Calculated properties

substitutional Cu on the Si site at the Si-terminated CoSi2(111)/β-Si3N4(0001) coincidence interface, most stable site, one solute atom per 0.49 nm², matched at 4:1 surface cells, rotated by 0°, Si3N4 strained by -1.2% and -1.2% | r2SCAN (remark: an idealized interface, with no sites tried inside the Si3N4) | shortest Cu-Si distance from the solute: 2.30 Å | shortest Cu-Co distance from the solute: 2.37 Å | Bader charge on the Cu solute atom: -0.01 e | Voronoi volume VV of solute Cu: 13.5 Å3
otherwise clean Si(001)-2×1, calculated in a cell of four dimers, reaction H* + H* → H2(g) (recombinative desorption) at neighbouring atoms of two dimers in one row (Si-H and Si-H), 1.18 nm² cell | r2SCAN+rVV10 (remark: a bare dimer is flat rather than buckled in some state; a state with two lone dangling bonds may have a lower, spin-polarized form) | zero-point correction to ΔE_rxn, to the separated products: -0.16 eV
PtCu3 (Pm-3m), shear displacement of 1/2[1-10] across the (111) slip plane, between atomic planes 2.13 Å apart | PBEsol on r2SCAN geometries (remark: not checked against measurements) | unstable stacking fault energy γ_usf with in-plane relaxation also allowed: 307 mJ/m²
transition state of the gas-phase silylation Si(CH3)3(N(CH3)2) + SiH4 → CH3N(CH3)Si(CH3)2SiH3 + CH4, singlet path | ωB97X-D3(BJ) | magnitude of the imaginary wavenumber: 1025 cm^-1 | length of the extra silicon-hydrogen bond connecting the two reaction partners: 1.74 Å | Si-H Mayer bond order (extra bond between the reactants): 0.25 | overall charge on the first reactant's atoms by Hirshfeld (stockholder) partitioning: 0.24 e
lone magnesium atom on a free-standing one-layer 1H-WSe2 membrane with one vacant Se column (two Se atoms missing) | HSE06+rVV10 on r2SCAN+rVV10 geometries (remark: not checked against measurements) | barrier to cross the sheet from its landing position: 2.46 eV
silicon-doped HfO2 in the polar Pca2_1 phase, Si on 6.25% of cation sites, stress-free, one quasi-random Hf30Si2O64 cell, uniform polarization reversal through the tetragonal structure | r2SCAN+rVV10 (remark: not checked against measurements; the tetragonal structure is distorted) | activation barrier for ferroelectric switching: 33.0 meV per formula unit | relative energy of the reversed state (initial state = 0, dopants not redistributed): 6.3 meV per formula unit | spontaneous polarization Ps (half the switched charge along c): 42.6 μC cm⁻²
H-passivated Si(001)-2×1, except at the reaction site, with a single C atom in the closest non-bonded top-layer site of the same type, reaction SiHCl3(g) → SiHCl2* + Cl* (dissociative adsorption) at the two atoms of one dimer (bare Si and bare Si), 2.36 nm² cell | r2SCAN+rVV10 | product-state bond length of the newly formed Si–Si bond: 2.34 Å | r(Cl-Si), bond formed, in the product geometry: 2.08 Å
gas-phase dissociation GeMe3(vinyl) → GeMe3 + C2H3 | B2GP-PLYP-D3(BJ)//ωB97X-D3(BJ) (remark: not checked against measurements) | energy required to break the bond at T = 0 K: 3.80 eV
a-SiO2 (4.1 Si-CH3/nm²), etch step (*O)3Si(CH3) + HF(g) + H2O(g) → (*O)2SiF(CH3) + *OH + H2O(g) (HF breaking the Si-O back bond, with H2O as the proton's relay), at the Si that starts bonded to O at 1.61, O at 1.64, O at 1.66 and C at 1.84 Å, whose 1.66 Å bond breaks, 1.45 nm² cell | HSE06-D3(BJ)//r2SCAN+rVV10 with a CCSD(T) cluster correction (remark: not checked against measurements; a better way to the gas may need less; may include the release of crowding strain; one patch of a glass that a learned potential made; one site of one small amorphous model) | desorption energy of the gas-phase product: 0.61 eV
beta-Si3N4 (P63/m), Sb-on-N substitution (Sb_{N}), charge 0, on the N site with 3 Si at 1.73 to 1.74 Å, atom: N with 3 Si at 1.76 Å, 4.8 Å from the defect | r2SCAN ΔSCF (remark: such values missed their lab check) | N 1s binding energy shift with respect to the corresponding site in the pristine bulk: 0.33 eV | N 1s core-level binding energy shift relative to the average over N sites in the perfect crystal: 0.43 eV | initial-state term of ΔEB(N 1s) (defective minus perfect crystal, same site): 0.48 eV | ΔEB(N 1s) due to final-state effects (vs. the same site in the pristine host): -0.15 eV
OH-terminated m-HfO2(-111) (terminal OH: 2.3 nm⁻², bridging OH: 2.3 nm⁻²), C atom (in C5MoO5; bonded to O and Mo; C-O 1.15 Å, C-Mo 1.97 Å) of the adsorbed product of the step Mo(CO)6 → Mo(CO)5* + CO, coverage 0.76 per nm² | r2SCAN ΔSCF on r2SCAN+rVV10 geometries (remark: its lab check passed, but had no case like this; the product may have lower forms) | carbon 1s ionisation energy referred to the adsorbate-free surface's vacuum level after calibration against a single measured line: 291.53 eV
PH3 adsorbed on hydroxylated α-Al2O3(0001), with 15.3 bridging OH per nm², coverage 0.73 per nm², intact | r2SCAN+rVV10 | Q_Bader(adsorbate), net: 0.01 e | adsorption-induced vacuum level shift: 0.03 eV
the aqueous cleavage of the Si-O bond of Si(OH)F2-OSiH3 (a cluster model of SiO2) by HF with H3O⁺, 3 further explicit waters, etchant at 1 mol/L, its parts already together, associative path | DLPNO-CCSD(T)/CBS//B3LYP-D4 plus ωB97M-V/SMD solvation (remark: this method missed its lab check) | Gibbs free energy of the reactant complex relative to the separated reactants at 25 °C: 29.5 kJ mol⁻¹ | G(TS1) − G(separated reactants) for Si–F bond formation with H transfer at 25 °C: 53.6 kJ mol⁻¹ | ΔG of the first intermediate (adduct) vs. separated reactants at 25 °C: 30.2 kJ mol⁻¹ | relative Gibbs energy of TS2 (hydrogen transfer, 25 °C, separated reactants as zero): 40.4 kJ mol⁻¹ | free energy of intermediate 2 (an adduct) with respect to the isolated reactants at 25 °C: 27.9 kJ mol⁻¹ | relative Gibbs energy of TS3 (Si-O scission, 25 °C, separated reactants = 0): 30.4 kJ mol⁻¹
NH3 adsorbed on Si-terminated hexagonal MoSi2(10-11) | detailed balance with unit sticking on optB88-vdW//rev-vdW-DF2 (remark: the same calculation in rev-vdW-DF2 missed its lab check on binding energies) | log10 of the rate constant for desorption in s⁻¹ at 200 °C: 7.3 | log10 of the rate constant for desorption in s⁻¹ at 300 °C: 8.8 | log10 of the rate constant for desorption in s⁻¹ at 400 °C: 9.8
SiO2 on Si3N4 (model 2), mean line of the regular Si atoms inside the amorphous SiO2 in a stack | PBEsol ΔSCF on HSE06 geometries (remark: one small model of the interface; the frozen core made Si's shifts 12% too large in test molecules; includes this model's interface dipole) | Si 2p core-electron binding energy shift (ΔCEBE), with the a-Si3N4 interior average set to zero: 1.85 eV
ferroelectric t-BaTiO3(001) (P4mm) between (001)-oriented platinum plates with no voltage across them, 25 cation planes thick, ending in TiO2, fcc Pt strained to fit the film, abrupt single-domain model, planes counted from the interface that the polarization points away from | r2SCAN+rVV10 (remark: not checked against measurements) | mean net Bader charge on the cations of cation layer 25: 2.12 e
AlRu (Pm-3m), substrate-free layer, 0.75 nm thick, parallel to the (100) plane, 5 atomic layers, both faces Al-terminated, 300 K, current along [011] | PBEsol on rescaled r2SCAN geometries (remark: not checked against measurements) | Sharvin conductance per unit width with EF shifted by -0.2 eV: 6.04 G₀/nm | Sharvin conductance per unit width with EF shifted by -0.1 eV: 5.31 G₀/nm | Sharvin conductance per unit width with EF shifted by +0.1 eV: 4.33 G₀/nm | Sharvin conductance per unit width with EF shifted by +0.2 eV: 4.09 G₀/nm
zinc-blende ZnS (F-43m), O migration by the interstitial mechanism, path: the lowest for long-range travel, charge -2 | r2SCAN (remark: not checked against measurements) | barrier height for migration: 1.74 eV | volume of migration, defined as +∂Em/∂p: -8.8 Å3 | biaxial strain sensitivity of the activation energy for migration, (001) plane, tension positive, signed minimum over orientations: 16 meV/% | strain derivative of the migration barrier for biaxial strain in the (001) plane (tensile positive), maximum over orientations: 44 meV/% | lower limit over orientations of the slope of hopping barrier versus tensile strain, uniaxial loading along [110]: -27 meV/% | upper limit over orientations of the slope of hopping barrier versus tensile strain, uniaxial loading along [110]: 72 meV/%
RhH(CO)(g) dissociating to RhH(g) and CO(g) | r2SCAN-D4//ωB97X-D3(BJ) (remark: not checked against measurements) | energy required to break the bond at T = 0 K: 2.39 eV
amorphous In-Zn-O with In:Zn = 1:1, O atom (bonded to 3 In and 1 Zn at 2.09 to 2.22 Å), defect-free, quenched sample 4 | HSE06 on r2SCAN geometries (remark: such values missed their lab check; a learned potential made the glass) | ¹⁷O quadrupolar coupling constant C_Q: -2.16 MHz
Ge(100)-(2×1), with one H on each dimer atom, SiH3Cl adsorbed, 1.28 nm² cell | r2SCAN+rVV10 | Δμ per cell on adsorption (positive for positive end outward): -0.12 e Å | zero-point energy correction to the adsorption energy: 0.02 eV | entropy of adsorption in the harmonic approximation at 250 °C and 1 bar: -133 J/(mol K)
gaseous Cu(NH2)2⁺, rearranged, cation of: diamidocopper | ωB97M-V//ωB97X-D3(BJ) | multiplicity of the most stable spin state: 1
Au/Au(2 ML)/Ru(0001) (single adatom, pseudomorphic film) | RPBE (remark: not checked against measurements; the adatom is metastable, as it's lower once it enters or rearranges the surface; the added element's arrangement is assumed) | minimum activation energy for surface diffusion by hopping: 0.144 eV
O interstitial near the amorphous HfO2/amorphous In3GaZn2O8 interface, 2.8 Å into the amorphous HfO2 from interface 1, bonded to 3 Hf + 1 O at charge +2, bonded to 3 Hf at charge -2 | HSE06 (remark: one site in one model; one charge is only metastable; the glass itself may hold the carrier; the defect moves or rebonds away from this site; a charge may be bound only by the small cell; this method missed its lab check) | E(+2/+1) − EV, with EV of amorphous In3GaZn2O8: -0.20 eV | trap level (+2/+1) below EC of a-In3GaZn2O8: 2.46 eV | E(+2/+1) − EV, with EV of amorphous HfO2: 0.25 eV | trap level (+2/+1) below EC of a-HfO2: 5.31 eV | E(+1/0) − EV, with EV of amorphous In3GaZn2O8: -0.36 eV | trap level (+1/0) below EC of a-In3GaZn2O8: 2.63 eV
initially clean monoclinic ZrO2(-111) with 6.8 O per nm² each replaced by 2 Br, reaction O(surface) + 2 HBr(g) → 2 Br(surface) + H2O(g), 1.33 nm² cell | rev-vdW-DF2//r2SCAN+rVV10 (remark: not checked against measurements; a rebuilt layer, which a real surface needn't reach) | mean energy change of the reaction on going from zero to this coverage: -0.58 eV | mean ΔE_rxn from 5.3 nm⁻² up to this coverage: 0.32 eV
CH3CH(CH3)NCHCHNC(CH2)CH3 adsorbed on Al/Co-terminated CoAl(110) | r2SCAN+rVV10//rev-vdW-DF2 (remark: the same calculation in rev-vdW-DF2 missed its lab check on binding energies; the slab's lower magnetic state isn't used) | harmonic Gibbs free energy of adsorption at 10 Pa and 200 °C: -2.82 eV | harmonic Gibbs free energy of adsorption at 10 Pa and 300 °C: -2.47 eV | harmonic Gibbs free energy of adsorption at 10 Pa and 400 °C: -2.12 eV
reaction Ir(acac)3* → Ir(acac)2* + acac* on Ir(111) precovered with 1.2 acac per nm², 1.61 nm² cell, acac: acetylacetonate | harmonic transition-state theory on rev-vdW-DF2 (remark: this method missed its lab check on clean surfaces' barriers; the barrier may be far too high, as the path may not begin at the reactant's lowest pose; DFT didn't follow the whole path; may be too fast, as any rise to the separated fragments isn't counted) | log10(k1/s⁻¹), forward step, T = 200 °C: -0.5 | log10(k1/s⁻¹), forward step, T = 300 °C: 2.1 | log10(k1/s⁻¹), forward step, T = 400 °C: 3.8
transition state for CH3CH2OH + cyclo[CH2SiH2CH2SiH2] → CH3CH2OSiH2CH2SiH2CH3 in the gas phase, singlet path; second reactant: a molecular model of a carbosilane ring of two Si; surface modeled: a low-k organosilicate | ωB97X-D3(BJ) | interatomic distance R(Si-O) of the incipient bond: 1.87 Å | Mayer's bond order for the nascent silicon-oxygen bond: 0.61
isolated system of one neutral nitrogen atom and one neutral zirconium atom, lowest electronic state found, head-on collision, by centre-of-mass energy | scalar-relativistic PBE0 (remark: not checked against measurements) | minimum approach distance at an energy of 1 eV: 1.286 Å | minimum approach distance at an energy of 3 eV: 1.250 Å | minimum approach distance at an energy of 10 eV: 1.159 Å | minimum approach distance at an energy of 30 eV: 1.020 Å | minimum approach distance at an energy of 100 eV: 0.825 Å | minimum approach distance at an energy of 300 eV: 0.626 Å
B3-type Al0.67Sc0.33N with cation-site occupancies of 2.08% Ca and 2.08% Hf, stress-free, one quasi-random Al30Sc16HfCaN48 cell | LDA (remark: not checked against measurements) | relative energy (wurtzite phase = 0): 123.2 meV per formula unit
Nb (Im-3m), Sb replacing Nb at the coherent twin interface with (112) twin plane, after sliding sideways from the ideal structure | r2SCAN | QTAIM charge of Sb in the site adjacent to the fault plane: -1.08 e | distance between antimony and its closest atom, for Sb on the site nearest the fault plane: 2.884 Å | Q_Bader(Sb), far from the fault: -1.08 e | dNN(Sb) far from the fault: 2.929 Å | relaxation volume at a bulk-like site far from the fault plane: 2.4 Å3
Zn5Sr (Pnma), r2SCAN structure, axes b < c < a | r2SCAN with spin–orbit coupling | specific Sharvin conductance, (111) plane: 0.383 ×10¹⁵ S/m²